Simulation summary

Crystal, Symmetry, Theory, Density [g/cm³], Energy above competing phases [meV/atom], Cohesive energy [eV/atom], States at Fermi level [per eV per atom]
MnTi5Sb2, #140, r2SCAN meta-GGA, 6.31, 4, 4.41, 0.93